Computed values

We ran r2SCAN on ZrNi (space group Pnma) and found that its imaginary part of the dielectric constant due to interband transitions at 3 eV is 17 and its imaginary part of the dielectric constant due to interband transitions at 5 eV is 9.0.

When Ca5MgBr12 (space group C2/m) is calculated with HSE06, the calculated SOC-corrected band gap is 5.55 eV.